Simulation summary

Zn on a lattice site adjacent to Fe in an interstitial position in c-Si (charge -1, spin 3/2, about C3v symmetry, nucleus: Si with 4 Si at 2.35 to 2.39 Å and 1 Fe at 2.80 Å, 2.8 Å from the atom with the most spin, mean of 3 alike) was studied in r2SCAN on HSE06 geometries, where its Voronoi spin population of the atom equals -0.025 electrons. the gas-phase dissociation Ta(iPr)F4 → TaF4 + iPr was studied in B2GP-PLYP-D3(BJ)//ωB97X-D3(BJ) (remark: not checked against measurements), where its D_0 equals 2.78 eV. Al at the Ga position adjacent to an O interstitial in InGaZnO4 (indium gallium zinc oxide) [P2/m, monoclinic] (Ga and Zn ordered in rows, charge +2, C1 symmetry, local vibrational mode: the highest of 5) was studied in PBEsol at r2SCAN's lattice (remark: its lab check passed, but had no case like this), where its harmonic frequency ω equals 869 cm⁻¹. ZrBr4 (zirconium bromide) [P2/c, monoclinic] was studied in RPBE//rev-vdW-DF2 (remark: not checked against measurements; has imaginary modes), where its harmonic-phonon reaction enthalpy for formation from solid Zr and Br2 gas (298 K, 1 bar) equals -1.386 eV/atom.